Computed values

crystal, space group, theory, valence-band separation E_v1 − E_v2 [eV]
C10H9BrO3, P21, r2SCAN+rVV10, 0.00